{"compound": "KCu2H3S2O10", "space_group": "C2/m", "method": "r2SCAN shifted to the HSE06 gap", "photon energy at which the direct absorption coefficient reaches 1 μm⁻¹ [eV]": 4.20, "calculated onset–gap separation (E_onset − E_gap) [eV]": 0.03, "photon energy at which the direct absorption coefficient reaches 10 μm⁻¹ [eV]": 4.25, "optical absorption coefficient for vertical transitions at a wavelength of 589 nm [per μm]": 0.00, "theoretical maximum power conversion efficiency of a 0.5 μm thick solar cell from direct absorption [%]": 0.0}
{"compound": "Rb4SnGeTe6", "space_group": "P1", "method": "r2SCAN+rVV10", "calculated minimum direct band gap with spin-orbit coupling [eV]": 1.24}
{"compound": "telluronevskite (Bi3TeSe2)", "space_group": "P-3m1", "method": "r2SCAN+rVV10", "Re(ε) at 633 nm": 25, "ε_2 at 633 nm": 22}
{"compound": "CaScIO6", "space_group": "P-31c", "method": "r2SCAN", "energy above the convex hull [meV/atom]": 0.0, "atomization energy per atom [eV per atom]": 4.79, "mass density [g cm⁻³]": 4.27, "ΔE_f with SOC [eV per atom]": -2.071}